| Crystal | Symmetry | System | Functional | Remark | Result |
|---|---|---|---|---|---|
| Sc2GeTe | P63/mmc | +1.2% uniaxial strain along [11-20] | r²SCAN | - | D(E) averaged from about 0.2 eV below to about 0.2 eV above E_F 0.157 states/eV per atom; strain energy E_s 1.026 meV atom⁻¹; uniaxial stress (+ tensile, − compressive) 1.201 GPa |
| Al₄Mg | I4/m | - | DFT-LDA | - | D(E) averaged from about 0.2 eV below to about 0.2 eV above E_F 0.426 states/eV per atom |
| Mo₂SiGe₃ | C2 | - | DFT-LDA | - | D(E) averaged from about 0.2 eV below to about 0.2 eV above E_F 0.235 states/eV per atom |
| MoTaB₂ | Amm2 | - | optB88-vdW | - | D(E) averaged from about 0.2 eV below to about 0.2 eV above E_F 0.388 states/eV per atom; Fermi velocity averaged over the Fermi surface 5.485 10⁵ m/s |
| Ru₅TaSi₄ | P4/mmm | -1.5% biaxial strain in the (110) plane | GGA-PBEsol | - | D(E) averaged from about 0.2 eV below to about 0.2 eV above E_F 0.341 states/eV per atom; average in-plane stress (tensile positive) -6.612 GPa |
| W2MoRu | Fm-3m | on the lattice of Nb2MoRu | r²SCAN | - | D(E) averaged from about 0.2 eV below to about 0.2 eV above E_F 1.154 states/eV per atom; Fermi velocity averaged over the Fermi surface 3.781 10⁵ m/s |
| Hf₂SiC | P6₃/mmc | on the lattice of Hf2SiN | BEEF-vdW | - | D(E) averaged from about 0.2 eV below to about 0.2 eV above E_F 0.305 states/eV per atom |
| Au2AgAl | Immm | - | BEEF-vdW | doubtful: it relaxed to a cell whose proportions differ from the given one's by over 8% | D(E) averaged from about 0.2 eV below to about 0.2 eV above E_F 0.273 states/eV per atom; Fermi velocity averaged over the Fermi surface 10.36 10⁵ m/s; direction-averaged Drude plasma frequency 7.192 eV; mean ρ_0 × λ over crystal directions 11.10 10⁻¹⁶ Ω m² |
| PtIrTi₄ | P4/mmm | - | r²SCAN+D3(BJ)-ATM+SOC | - | D(E) averaged from about 0.2 eV below to about 0.2 eV above E_F 0.493 states/eV per atom |
| AgIrCaBaN | Imma | +1% biaxial strain in the (001) plane, other dimensions held | HISS+SOC | - | D(E) averaged from about 0.2 eV below to about 0.2 eV above E_F 0.402 states/eV per atom; strain energy E_s 3.314 meV atom⁻¹; average in-plane stress (tensile positive) 2.324 GPa |
| Co₄Mn₃Si | I4/mmm | - | DFT-LDA | - | D(E) averaged from about 0.2 eV below to about 0.2 eV above E_F 0.624 states/eV per atom; degree of spin polarisation around E_F 89.83 %; maximum local spin moment 2.699 μB |
| PdAu | P6̄m2 | on the lattice of PtPd | DFT-LDA | - | D(E) averaged from about 0.2 eV below to about 0.2 eV above E_F 0.552 states/eV per atom; Fermi velocity averaged over the Fermi surface 5.929 10⁵ m/s |